We ran Boltzmann equation in the hybrid HSE06 on NiWO4 (P2/c) and found that its share of the lattice thermal conductivity that is tunnelling between modes in HSE06 at 300 K is 3.89 % and its mean width of the phonons, as a share of their frequency, in HSE06 at 300 K is 1.8 %.
When Cu2HgIn2S5 (Cm) is calculated with Boltzmann equation in the hybrid HSE06, the share of the lattice thermal conductivity that is tunnelling between modes in HSE06 at 300 K is 6.06 %, the ratio of the best direction's lattice thermal conductivity to the worst's at 300 K by the Boltzmann equation in HSE06 is 1.48, the lattice thermal conductivity in its worst direction at 300 K by the Boltzmann equation in HSE06 is 1.58 W/(m K), the mean width of the phonons, as a share of their frequency, in HSE06 at 300 K is 3.6 % and the mean lattice thermal conductivity at 300 K by the Boltzmann equation in HSE06 is 1.87 W/(m K).
We ran Boltzmann equation in the hybrid HSE06 on β-distrontium silicate (P2₁/c) and found that its share of the lattice thermal conductivity that is tunnelling between modes in HSE06 at 300 K is 25.93 %, its ratio of the best direction's lattice thermal conductivity to the worst's at 300 K by the Boltzmann equation in HSE06 is 1.46, its lattice thermal conductivity in its worst direction at 300 K by the Boltzmann equation in HSE06 is 1.41 W/(m K), its mean width of the phonons, as a share of their frequency, in HSE06 at 300 K is 3.5 % and its mean lattice thermal conductivity at 300 K by the Boltzmann equation in HSE06 is 1.67 W/(m K).
We ran Boltzmann equation in the hybrid HSE06 on Ga₃AlO₆ (R3̄) and found that its share of the lattice thermal conductivity that is tunnelling between modes in HSE06 at 300 K is 5.93 %, its ratio of the best direction's lattice thermal conductivity to the worst's at 300 K by the Boltzmann equation in HSE06 is 1.28, its lattice thermal conductivity in its worst direction at 300 K by the Boltzmann equation in HSE06 is 11.06 W/(m K), its mean width of the phonons, as a share of their frequency, in HSE06 at 300 K is 1.7 % and its mean lattice thermal conductivity at 300 K by the Boltzmann equation in HSE06 is 12.09 W/(m K).